- La2Ni3P4 (P-4m2): r2SCAN meta-GGA Drude plasma energy ħΩ_p 3.31 eV, root-mean-square Fermi velocity 4.22 ×10⁵ m/s, ρλ 20.2 ×10⁻¹⁶ Ω m², plasma frequency along the direction where it is lowest 2.41 eV, largest intraband plasma frequency 3.68 eV, resistivity–mean free path product along the best axis 16.9 ×10⁻¹⁶ Ω m²